Crystal, Space group, Theory, Result
spinel Lu2MnS4, -, r²SCAN, EFG tensor eigenvalue Vzz for Lu 1.22 ×10²¹ V/m²; EFG asymmetry parameter η at the Lu site 0.01; Lu NQCC (absolute value) 103 MHz; highest-frequency Lu NQR line 22.1 MHz; EFG tensor eigenvalue Vzz for Mn 0.00 ×10²¹ V/m²; EFG tensor eigenvalue Vzz for S 3.59 ×10²¹ V/m²
Sc3Ni2, P-3m1, r²SCAN, EFG tensor eigenvalue Vzz for Ni -0.37 ×10²¹ V/m²; EFG asymmetry parameter η at the Ni site 0.00; Ni NQCC (absolute value) 1.44 MHz; highest-frequency Ni NQR line 0.718 MHz
Mg2Ru3Ga5, C2/c, r²SCAN, EFG tensor eigenvalue Vzz for Mg -1.88 ×10²¹ V/m²; EFG asymmetry parameter η at the Mg site 0.77; Mg NQCC (absolute value) 9.07 MHz; highest-frequency Mg NQR line 2.49 MHz
TlBaI3, R-3, r2SCAN+rVV10, EFG tensor eigenvalue Vzz for I -6.36 ×10²¹ V/m²; EFG asymmetry parameter η at the I site 0.32; I NQCC (absolute value) 106 MHz; highest-frequency I NQR line 31.1 MHz
Mo2Rh4Pt3, C2/m, r²SCAN, EFG tensor eigenvalue Vzz for Mo 2.70 ×10²¹ V/m²; EFG asymmetry parameter η at the Mo site 0.20; Mo NQCC (absolute value) 1.43 MHz; highest-frequency Mo NQR line 0.427 MHz
SrGa4Al3, P4/mmm, r²SCAN, EFG tensor eigenvalue Vzz for Sr -0.48 ×10²¹ V/m²; EFG asymmetry parameter η at the Sr site 0.00; Sr NQCC (absolute value) 3.57 MHz; highest-frequency Sr NQR line 0.595 MHz; EFG tensor eigenvalue Vzz for Ga -4.28 ×10²¹ V/m²; EFG asymmetry parameter η at the Ga site 0.08
Fr2BiF6, P-3m1, r²SCAN, EFG tensor eigenvalue Vzz for F 11.4 ×10²¹ V/m²; EFG asymmetry parameter η at the F site 0.05
MoPd12Al3, P4/mmm, r²SCAN, EFG tensor eigenvalue Vzz for Mo 1.30 ×10²¹ V/m²; EFG asymmetry parameter η at the Mo site 0.00; Mo NQCC (absolute value) 0.692 MHz; highest-frequency Mo NQR line 0.207 MHz
PdSn4, Ccce, r²SCAN, EFG tensor eigenvalue Vzz for Sn -4.09 ×10²¹ V/m²; EFG asymmetry parameter η at the Sn site 0.39
SrNi3P3, Pm-3n, r²SCAN, EFG tensor eigenvalue Vzz for Sr 0.00 ×10²¹ V/m²; EFG tensor eigenvalue Vzz for Ni 2.14 ×10²¹ V/m²; EFG asymmetry parameter η at the Ni site 0.00; Ni NQCC (absolute value) 8.40 MHz; highest-frequency Ni NQR line 4.20 MHz; EFG tensor eigenvalue Vzz for P 1.60 ×10²¹ V/m²
Ac3Ru2O10, C2/m, r²SCAN, EFG tensor eigenvalue Vzz for Ru -7.64 ×10²¹ V/m²; EFG asymmetry parameter η at the Ru site 0.92; Ru NQCC (absolute value) 85.0 MHz; highest-frequency Ru NQR line 22.8 MHz
BaCo4Sn6, I-42m, r²SCAN, EFG tensor eigenvalue Vzz for Ba 11.8 ×10²¹ V/m²; EFG asymmetry parameter η at the Ba site 0.00; Ba NQCC (absolute value) 67.3 MHz; highest-frequency Ba NQR line 33.7 MHz; EFG tensor eigenvalue Vzz for Co -1.75 ×10²¹ V/m²; EFG asymmetry parameter η at the Co site 0.48
C16H14Cl2Mo2N6O5, P-1, r2SCAN+rVV10, EFG tensor eigenvalue Vzz for Mo -10.3 ×10²¹ V/m²; EFG asymmetry parameter η at the Mo site 0.82; Mo NQCC (absolute value) 5.50 MHz; highest-frequency Mo NQR line 1.50 MHz; EFG tensor eigenvalue Vzz for Cl 14.2 ×10²¹ V/m²; EFG asymmetry parameter η at the Cl site 0.18
CdThTeO6, P-31c, r²SCAN, EFG tensor eigenvalue Vzz for Te 0.76 ×10²¹ V/m²; EFG asymmetry parameter η at the Te site 0.00; EFG tensor eigenvalue Vzz for O 10.3 ×10²¹ V/m²; EFG asymmetry parameter η at the O site 0.54; O NQCC (absolute value) 6.41 MHz; highest-frequency O NQR line 1.83 MHz
Ca2NiZn7, P-4m2, r²SCAN, EFG tensor eigenvalue Vzz for Ca 0.67 ×10²¹ V/m²; EFG asymmetry parameter η at the Ca site 0.00; Ca NQCC (absolute value) 0.657 MHz; highest-frequency Ca NQR line 0.141 MHz; EFG tensor eigenvalue Vzz for Ni -1.18 ×10²¹ V/m²; EFG asymmetry parameter η at the Ni site 0.00
C10H18FNO3, P2_1, r2SCAN+rVV10, EFG tensor eigenvalue Vzz for N -9.95 ×10²¹ V/m²; EFG asymmetry parameter η at the N site 0.08; N NQCC (absolute value) 4.92 MHz; highest-frequency N NQR line 3.79 MHz; EFG tensor eigenvalue Vzz for F 27.4 ×10²¹ V/m²; EFG asymmetry parameter η at the F site 0.01
Hf3NiSb7, Pnma, r²SCAN, EFG tensor eigenvalue Vzz for Ni 1.62 ×10²¹ V/m²; EFG asymmetry parameter η at the Ni site 0.88; Ni NQCC (absolute value) 6.34 MHz; highest-frequency Ni NQR line 3.56 MHz
BaCaSi, P-62m, r²SCAN, EFG tensor eigenvalue Vzz for Ba 13.8 ×10²¹ V/m²; EFG asymmetry parameter η at the Ba site 0.11; Ba NQCC (absolute value) 78.5 MHz; highest-frequency Ba NQR line 39.3 MHz; EFG tensor eigenvalue Vzz for Ca 1.66 ×10²¹ V/m²; EFG asymmetry parameter η at the Ca site 0.12
SrLa2ZnO5, I4/mcm, r²SCAN, EFG tensor eigenvalue Vzz for Sr -2.44 ×10²¹ V/m²; EFG asymmetry parameter η at the Sr site 0.00; Sr NQCC (absolute value) 18.0 MHz; highest-frequency Sr NQR line 3.00 MHz; EFG tensor eigenvalue Vzz for La 5.71 ×10²¹ V/m²; EFG asymmetry parameter η at the La site 0.98
Ni5RhGe2, Pbam, r²SCAN, EFG tensor eigenvalue Vzz for Rh -9.63 ×10²¹ V/m²; EFG asymmetry parameter η at the Rh site 0.24; EFG tensor eigenvalue Vzz for Ge 2.65 ×10²¹ V/m²; EFG asymmetry parameter η at the Ge site 0.37; Ge NQCC (absolute value) 12.6 MHz; highest-frequency Ge NQR line 2.07 MHz
Y2NbRh3, R-3m, r²SCAN, EFG tensor eigenvalue Vzz for Rh 10.4 ×10²¹ V/m²; EFG asymmetry parameter η at the Rh site 0.12
LiTiP2O7, P2_1, r2SCAN+U, EFG tensor eigenvalue Vzz for Li 0.159 ×10²¹ V/m²; EFG asymmetry parameter η at the Li site 0.83; Li NQCC (absolute value) 0.154 MHz; highest-frequency Li NQR line 0.085 MHz; EFG tensor eigenvalue Vzz for Ti 7.50 ×10²¹ V/m²; EFG asymmetry parameter η at the Ti site 0.26
Ca2GaSn4, I4/mmm, r²SCAN, EFG tensor eigenvalue Vzz for Ca 1.53 ×10²¹ V/m²; EFG asymmetry parameter η at the Ca site 0.60; Ca NQCC (absolute value) 1.51 MHz; highest-frequency Ca NQR line 0.312 MHz; EFG tensor eigenvalue Vzz for Ga 4.90 ×10²¹ V/m²; EFG asymmetry parameter η at the Ga site 0.00
Tl2LaMnBr8, P-1, r2SCAN+U+rVV10, EFG tensor eigenvalue Vzz for Tl 10.2 ×10²¹ V/m²; EFG asymmetry parameter η at the Tl site 0.11; EFG tensor eigenvalue Vzz for La 11.3 ×10²¹ V/m²; EFG asymmetry parameter η at the La site 0.41; La NQCC (absolute value) 56.4 MHz; highest-frequency La NQR line 11.9 MHz